rhombohedral Ba2S6SbTa (R-3, rhombohedral) | DFT-PBE | theoretical energy band gap: 0.6 eV